DFT results

[r2SCAN+rVV10] a free-standing (011) film of 8 cation layers cut from polar orthorhombic (Pca21) Hf0.5Zr0.5O2, polar axis c, Hf and Zr in alternate planes, with 4 H2O taken up on each face per 37 Å² cell (remark: not checked against measurements; some molecules are loosely bound and turn easily; sensitive to the arrangement of H): vacuum level difference between the polar faces (positive minus negative) = -1.88 eV
[HSE06 on r2SCAN+rVV10 geometries] freestanding HfO2 membrane with (101) faces and 8 cation layers, derived from the polar oIII polymorph (Pca2_1), polar axis: c, surface substitution: O by NH, 3 per face, cell area: 36 Å² (remark: not checked against measurements; it may have no barrier to the lower form; sensitive to the arrangement of H; only metastable): vacuum level difference between the polar faces (positive minus negative) = -1.97 eV, ΔIP vs. bare film (bulk VBM reference, mean of both surfaces) = -0.92 eV
[r2SCAN+rVV10] freestanding ZrO2 membrane with (111) faces and 5 cation layers, derived from the polar oIII polymorph (Pca2_1), polar axis: c, biaxial strain: +1.5%, adsorbates per 47 Å² cell: 1 OH⁻ (positive face) + 1 H⁺ (negative face) (remark: not checked against measurements; sensitive to the arrangement of H): vacuum level difference between the polar faces (positive minus negative) = 0.52 eV, ΔIP vs. bare film (bulk VBM reference, mean of both surfaces) = -0.61 eV